transition-state theory on RPBE//r²SCAN+rVV10 predicts that the reaction H(g) + SiH2Cl* → SiH2* + HCl(g) (abstraction by a radical) at a surface C atom at a step's edge on otherwise H-passivated 4H-SiC(0001) surface with bilayer-high steps (adjacent C-H group, surface supercell of 2.62 nm²) (remark: r2SCAN+rVV10 missed its lab check on barriers) has a decadic logarithm of the rate per available site in 1/s, from the gas phase over the barrier, at 1 Torr and 1100 °C of 4.3, a decadic logarithm of the rate per available site in 1/s, from the gas phase over the barrier, at 1 Torr and 1350 °C of 4.5 and a decadic logarithm of the rate per available site in 1/s, from the gas phase over the barrier, at 1 Torr and 1600 °C of 4.7. transition-state theory with Eckart tunneling on r²SCAN-D4//ωB97X-D3(BJ) gives the gas-phase ligand exchange Ir(hfac)(CO)2 + SiH3N(CH3)2 → Ir(N(CH3)2)(CO)2 + SiH3OC(CF3)(CHC(CF3)(O)) (hfac: hexafluoroacetylacetonate) (remark: not checked against measurements; a far lower saddle may exist) a decadic logarithm of the reaction rate constant in cm³ per molecule per second at 100 °C in the high-pressure limit of -25.2, a decadic logarithm of the reaction rate constant in cm³ per molecule per second at 200 °C in the high-pressure limit of -22.8, a decadic logarithm of the reaction rate constant in cm³ per molecule per second at 300 °C in the high-pressure limit of -21.9 and a decadic logarithm of the reaction rate constant in cm³ per molecule per second at 400 °C in the high-pressure limit of -21.2. RPBE//rev-vdW-DF2 gives the reaction Si3H8* + Br* → SiH3SiH2SiH2* + HBr* on Si-terminated tetragonal WSi2(112) precovered with 6.4 Br per nm² (lateral cell area: 1.24 nm²) (remark: not checked against measurements; the surface itself rearranges; the layer rearranges into a higher form than its reference, and a lower one may exist; the layer rearranges into a lower form than its reference; the layer has a lower arrangement that the search missed) a reaction energy E_rxn, non-interacting separate adsorbates of 1.57 eV. CCSD(T)//ωB97X-D3(BJ) gives the gas-phase reaction YCl3 + CH3OH → Y(CH3O)Cl2 + HCl (remark: the same calculation in ωB97M-V missed its lab check on transition metals' reaction enthalpies) an enthalpy change of the reaction at 298 K of 25.6 kJ mol⁻¹. ωB97M-V//ωB97X-D3(BJ) predicts that the pre-reaction complex of the gas-phase silylation InCl3 + Si2Cl6 → In(SiCl3)Cl2 + SiCl4 (calculated as a singlet) (remark: not checked against measurements) has an enthalpy minus the summed enthalpies of the isolated reactants, all at 298 K of -29.8 kJ mol⁻¹. r²SCAN+rVV10 gives the band of the umbrella of CH3 bonded to three Mo (one mode per cell) at the reacting site after the step Pt(MeCp)Me3 → Pt(MeCp)Me2* + Me* on bare Mo(110) surface (A_cell = 1.1 nm²) (remark: such values missed their lab check in r2SCAN+rVV10; other bonds also changed, which the equation doesn't show; the product may have lower forms) a harmonic vibrational frequency of 1292 cm^-1 and a harmonic frequency of the deuterated isotopologue (D replacing H) of 961 cm^-1. PBEsol on HSE06 geometries gives an O vacancy with added H (charge +1; 1.1 Å into the amorphous Al2O3 from the interface; nearest its centre are H at 0.0 Å, Al at 1.7 Å and Al at 1.9 Å) in a stack of a-Al2O3/a-SiO2 stack (remark: atoms' shifts narrowly missed their lab check; one small model of the interface) a defect-induced chemical shift of the oxygen 1s binding energy (initial state, one atom, lower-valued of 2 environments at 3.1 Å from the defect centre) of 0.61 eV, an initial-state ΔBE(O 1s) due to the defect (single atom, higher ΔBE of 2 site types 3.1 Å from defect center) of 0.70 eV and an initial-state shift in the 2p binding energy of one silicon atom caused by the defect centered 3.2 Å away of 0.61 eV. LC-ωPBE-D3(BJ)/SMD//B3LYP-D4 predicts that aqueous-phase scission of the silicon–germanium bond in SiH2(GeH3)-GeH3 (a molecular model for SiGe) by HF (explicit solvation by 2 further H2O, 1 mol dm⁻³ etchant, by an associative mechanism) (remark: this method missed its lab check) has a free energy of the pre-reaction complex with respect to the isolated reactants at 25 °C of 26.8 kJ mol⁻¹, a free energy of activation from the separated reactants to the first transition state at 25 °C (Si–F bond formation with 2 hydrogen transfers) of 116.9 kJ mol⁻¹, a Gibbs free energy of the intermediate (adduct) relative to the separated reactants at 25 °C of 112.0 kJ mol⁻¹, a Gibbs free energy ΔG at 25 °C of the second transition state, in which the Si–Ge bond breaks and H is transferred, referenced to infinitely separated reactants of 118.9 kJ mol⁻¹ and a Gibbs energy ΔG of the post-reactive complex relative to the reactants at infinite separation (25 °C) of -27.1 kJ mol⁻¹. HSE06 gives the (Be_B + V_B) complex in h-BN in P6_3/mmc (at the measured lattice, charge -1, spin 1/2, about C1 symmetry, nucleus: N with 1 B at 1.44 Å, 1 N at 1.59 Å and 1 Be at 1.75 Å, 2.66 Å from the atom with the most spin) an isotropic hyperfine parameter A_iso of ¹⁴N of 15.4 MHz, a dipolar hyperfine coupling T of ¹⁴N (A∥ = A_iso + 2T) of 2.02 MHz, a C_Q(¹⁴N) of 7.01 MHz, an asymmetry parameter of the electric-field-gradient (EFG) tensor of 0.02, an integrated spin magnetization in the atom's Voronoi volume of 0.036 electrons and an integrated s spin density inside the atomic PAW sphere of 0.005 electrons. r²SCAN+rVV10 predicts that the etch step F(g) → F (on its neighbour Si), with the surface's Si-Si parted (the first reaction of F• near the Ge-Si back bond of (*Ge)(*Si)(*SiF)GeF) on Si0.5Ge0.5(100) (2×1) reconstruction with one F on each atom of the dimers (near the site: one Si atom starts bonded to Si at 2.34, Si at 2.37, Si at 2.37, Ge at 2.40 Å, 1.22 nm² cell) (remark: this method missed its lab check on barriers; a barrierless path may exist; a lower path may exist; another bond may react more easily; one random arrangement of the alloy; semilocal DFT tends to lower or remove radicals' barriers; the etchant has already bound at the start; the saddle may be that of another motion) has a forward activation energy, relative to the initial state (IS) of 0.60 eV and a TS energy relative to separated reactants of -2.69 eV. HSE06 predicts that an As monovacancy near the interface of HfO2-capped, Ga-terminated GaAs(001) (depth 1.8 Å into GaAs from interface 1 (top cation-terminated GaAs(001)/HfO2 interface), bonded to 4 Ga) (remark: one site in one model) has a net spin moment of the cell at charge -1 of 0.00 μ_B and a R_min(Ga-Ga) across the vacancy (charge -1) of 2.57 Å. r²SCAN with a full core hole predicts that an O atom (neighbours Ga at 1.84 Å (which has 4 O), In at 2.08 Å (5 O), In at 2.19 Å (5 O); 2.13 Å from the defect) at an O vacancy (charge +2; the missing O was bonded to 2 In and 1 Ga; nearest metals Ga at 2.0 Å, In at 2.3 Å, In at 2.6 Å, Ga at 2.9 Å and Ga at 3.7 Å) in amorphous ternary oxide containing indium and gallium in a mole ratio of 2 to 1 (convolved with a 1 eV broadening function, energies calibrated on the observed peak of ZnO) (remark: such values missed their lab check; a learned potential made the glass) has a leading-edge position of the O K-edge XAS at σ_abs = 0.25 Mb of 531.69 eV, a center of mass of the O K-edge XAS spectrum between 528 and 548 eV of 538.28 eV, an E_peak (O K-edge XAS, peak 1 of 3) of 534.4 eV, an O K-edge NEXAFS peak energy (2nd peak out of 3) of 537.8 eV and an O K-edge absorption peak energy (3rd of 3 peaks) of 544.0 eV. LC-ωPBE-D3(BJ)/SMD//B3LYP-D4 predicts that the Si-O bond of SiF2-O in the SiF2O(SiH2O)3 ring broken by aqueous H3PO4, as a cluster model of SiO2 (explicit solvation by 3 further H2O, 1 mol dm⁻³ etchant, by an associative mechanism) (remark: this method missed its lab check) has an overall free-energy barrier ΔG‡ (25 °C, largest climb from the reactants or any earlier minimum) of 58.3 kJ mol⁻¹ and a common logarithm of the transition-state theory (TST) rate per bond per second in 1 molar etchant at 25 °C of 2.6. HSE06 ΔSCF on r²SCAN geometries gives the (Ca_Hf + Cu_i) complex in monoclinic HfO2 (charge -1, atom: Ca with 7 O at 2.27 to 2.37 Å and 1 Cu at 2.68 Å, part of the defect) (remark: such values missed their lab check, which had only other elements) a Ca 2p BE shift referenced to the calcium-on-hafnium defect with charge -2 of 0.25 eV. HSE06 gives the Cr_Sn defect in rutile SnO2 in P4_2/mnm (charge 0, spin 1, about D2h symmetry, nucleus: O with 1 Cr at 1.93 Å and 2 Sn at 2.11 Å, 1.93 Å from the atom with the most spin, mean of 2 alike) a smallest-magnitude principal value of the ¹⁷O hyperfine tensor of -0.03 MHz, a principal component of A(¹⁷O) with the second-largest magnitude of 4.48 MHz, a principal component of A(¹⁷O) with the largest absolute value of 11.4 MHz and a core-polarisation term of the isotropic ¹⁷O HFCC of -3.92 MHz. PBEsol gives the band of the antisymmetric Si-O stretch of O bonded to two Si (one mode per cell) at the reacting site before the step O-SiMe3* + ZrCl4 → O-ZrCl3* + SiMe3Cl (earlier: SiMe3(NMe2) binds at O-H and loses NMe2 as HNMe2) on hydroxylated (101) face of α-cristobalite SiO2 with 4.9 OH nm⁻² present as single silanols (A_cell = 1.6 nm²) an average bond length for the stretching mode of 1.637 Å.